DFT results

PET-OMat-S (machine-learned potential) gives HgRb2GeSe4 (I-42m) an average volume per atom of 32 Å³ per atom.
PET-MAD-S 1.6 (machine-learned potential) gives AlCuRu (P4/nmm) an average volume per atom of 13 Å³ per atom.
r2SCAN predicts that Ru2LaSiAs (I4mm) (-1% (001) biaxial strain) has a unit-cell edge length a of 4.179 Å, a unit-cell parameter c of 10.31 Å, a calculated density of 8.187 g/cm³, an average nearest-neighbor distance of 2.549 Å, a shortest Si–neighbor distance in the first coordination shell of 2.355 Å and a largest Si–ligand distance in the first coordination shell of 2.355 Å.
PBEsol gives IrSrGe3 (I4mm) a calculated electronic band gap of 0.0 eV.
r2SCAN+D3(BJ) gives NaLiBF5 (C2/c) (remark: doubtful: it includes the strain energy of another functional's geometry) a mixing energy relative to Li2BF5 and Na2BF5 in the I41/amd structure of -1.429 meV/atom.
PBEsol predicts that AlGaN2 (R-3m) has a lowest ω_opt(Γ) (< 0 if imaginary) of 195.6 cm⁻¹.
TASK gives Ga3InAsSb3 (Cm) (P = 3 GPa) a near-Fermi-level density of states (DOS, window half-width ≈ 0.2 eV) of 0.322 states/eV per atom.
MACE-MPA-0 (machine-learned potential) predicts that In2GaAsSb2 (P3m1) has an average volume per atom of 32 Å³ per atom.
r2SCAN+D3(BJ)-ATM gives Ba3HfZrTiO9 (P3m1) a formation energy from the elements of -3.6 eV/atom.
r2SCAN predicts that Au3AgNi2 (P4/mmm) has a near-Fermi-level density of states (DOS, window half-width ≈ 0.2 eV) of 0.876 states/eV per atom, a DOS spin polarization near E_F of -66.74 % and a largest local magnetic moment (spin contribution) of 0.462 μ_B.
MACE-MPA-0 (machine-learned potential) predicts that CuIr (Pm-3m) has a formation energy from the elements of 0.3 eV/atom.
PBEsol gives ZnPb5S3Se3 (R3) an average volume per atom of 31 Å³ per atom.